Simulation summary

formula; theory; result
a (10-15) grain boundary in Ru with C in hole 1 and C in hole 2 and S for its tight atom; PET-MAD (a learned potential); "segregation energy per point defect -1.14 eV; boundary energy γ 0.0378 J m-2; excess volume 0.703 Å"
Σ9(114) grain boundary in W with N at interstitial site 1; PET-MAD (a learned potential); "segregation energy per point defect -2.22 eV; boundary energy γ 0.726 J m-2; excess volume 0.420 Å"
S-doped Mo Σ3(112) grain boundary (interstitial site 1, 2-fold supercell); PET-MAD (a learned potential); "segregation energy per point defect 0.334 eV; excess volume 0.670 Å"
Σ19(116) grain boundary in Cu, second form, with C in hole 3 and C for its roomy atom and its tight atom taken out; PET-MAD (a learned potential); "segregation energy per point defect -1.09 eV; boundary energy γ -0.0227 J m-2; excess volume 0.657 Å"